{"formula": "SrB₂S₄", "sg": "No. 66", "xc": "HSE06", "computed E_g^dir [eV]": 3.49, "computed band gap with SOC [eV]": 3.46}
{"formula": "KBa₅SiAsO₂", "sg": "No. 26", "xc": "r²SCAN+rVV10", "computed electronic band gap [eV]": 0.36}
{"formula": "La₇BiTi₈Sb₈O₄₈", "sg": "No. 149", "xc": "HSE06", "computed electronic band gap [eV]": 4.07}
{"formula": "Sr2NF", "sg": "R-3m", "xc": "HSE06", "computed electronic band gap [eV]": 2.59}
{"formula": "V₄Mo₃Tc intermetallic", "sg": "No. 166", "xc": "r2SCAN", "mean energy for a set of vacant lattice sites [eV]": 3.61}
{"formula": "Pt5Ag4B", "sg": "P31m", "xc": "r2SCAN", "atomic volume [Å3/atom]": 15.2}
{"formula": "Ni₇RhAs₇Se₈S", "sg": "No. 1", "case": "(100) face", "xc": "BEEF-vdW, on RPBE's structures", "H adsorption energy (BEEF-vdW) [eV]": 0.34, "S adsorption energy (BEEF-vdW) [eV]": 0.25, "BEEF-vdW adsorption energy of H relative to that of S [eV]": 0.09}
{"formula": "AlTi₃₆N₄₀ (aluminum titanium nitride)", "sg": "No. 99", "xc": "r2SCAN", "mass per unit volume [g cm⁻³]": 4.99, "decomposition energy (negative if stable) [meV/atom]": 74, "energy of cohesion [eV per atom]": 6.54, "DOS at the Fermi level [per eV per atom]": 0.36}
{"formula": "NpZrN₂ (neptunium zirconium nitride)", "sg": "No. 166", "xc": "r2SCAN", "atomic volume [Å3/atom]": 13.5}
{"formula": "MgAl₄As₄Te", "sg": "No. 31", "xc": "r²SCAN+rVV10", "mass per unit volume [g cm⁻³]": 3.80, "decomposition energy (negative if stable) [meV/atom]": 43, "energy of cohesion [eV per atom]": 3.80}
{"formula": "PtSiS", "sg": "No. 29", "xc": "PBEsol", "bulk modulus [GPa]": 165}
{"formula": "RbAgZrSeS₂", "sg": "No. 11", "case": "gap: HSE06, wavelength: 589, thickness: 500", "xc": "r²SCAN with independent particles and HSE06's gap, at long wavelengths", "independent-particle refractive index in the long-wavelength limit": 2.53, "Δn(ω→0) in the IPA": 0.312}
{"formula": "SrCe(AsO₄)₂", "sg": "No. 119", "xc": "r2SCAN", "bulk modulus [GPa]": 114}
{"formula": "NiCu11Ge3Sb", "sg": "P21/m", "case": "(001) surface", "xc": "r2SCAN", "remark": "on the NiCuGeSb side of (001), next to Cu and Ni", "dissociative chemisorption energy of H₂ with fragments on neighbouring sites at the r²SCAN level [eV]": -0.86}
{"formula": "Ca₂Ru₂Al₂B (calcium ruthenium aluminum boride)", "sg": "No. 123", "xc": "r2SCAN", "atomic volume [Å3/atom]": 19.7}
{"formula": "W2CoIn", "sg": "Cmcm", "xc": "r2SCAN", "ΔE_f [eV per atom]": 0.13}